{"compound": "triclinic ordered Zn0.8Hg0.2Se0.2Te0.8", "space_group": "P1", "method": "vdW-DF-cx", "remark": "doubtful: it includes the strain energy of another functional's geometry", "energy of mixing from Zn5SeTe4 and Hg5SeTe4 in the I-4 structure [meV/atom]": -2.143}
{"compound": "ZnHg4SeTe4", "space_group": "P1", "method": "MS1", "remark": "doubtful: it includes the strain energy of another functional's geometry", "energy of mixing from Zn5SeTe4 and Hg5SeTe4 in the I-4 structure [meV/atom]": 3.443}